{"compound": "Co2Pd3Ni", "space_group": "P3m1", "system": "(11-20) facet, film thickness 3.9 Å", "method": "PET-OMat-S (machine-learned potential)", "specific surface energy [J/m²]": 1.80}
{"compound": "Ir2CoNi", "system": "film with its surfaces parallel to the (100) planes, thickness ≈ 7 Å, Ru substituted for the outermost Co", "method": "DFT (PBEsol)", "nearest-neighbor distance averaged over all atoms [Å]": 2.526, "thickness t measured between outermost atomic centres [Å]": 5.527, "substituent–host NN distance in the slab [Å]": 2.568}
{"compound": "Ru2CoNi2Al3", "space_group": "R3m", "system": "neutral antisite Co on the Ru sublattice (8-fold site), cell size N_atoms = 32", "method": "HSE06 hybrid DFT", "mean density of states in a window of roughly ±0.4 eV centred on EF [states/eV per atom]": 0.193, "spin polarization near EF [%]": 17.28, "total spin moment ms of the cell [Bohr magnetons]": 13.03, "maximum atom-resolved spin moment [Bohr magnetons]": 2.326}
{"compound": "YbMgSn", "space_group": "P-62m", "system": "(10-10) facet, film thickness 13.0 Å", "method": "SevenNet-l3i5 (machine-learned potential)", "specific surface energy [J/m²]": 0.72}
{"compound": "AgHg2AlSe4", "space_group": "I-42m", "method": "PET-OMat-S (machine-learned potential)", "lowest q = 0 optical phonon frequency ν_opt (minus sign if imaginary) [1/cm]": 23.60}
{"compound": "Ti2Pt3Zn2", "space_group": "R-3m", "system": "(0001) surface, 6.6 Å film", "method": "SevenNet-0 (machine-learned potential)", "specific surface energy [J/m²]": 0.87}
{"compound": "Sr3Cu2Zn2As4", "space_group": "P-3m1", "system": "Ni-for-Cu substitution, 1/6 substitution", "method": "r2SCAN meta-GGA", "substitution energy [eV]": 0.23}
{"compound": "Ta4CN", "space_group": "C2/m", "system": "neutral N self-interstitial, 36-atom cell, chemical potentials of the pure elements", "method": "r2SCAN meta-GGA", "formation enthalpy [eV]": -1.17}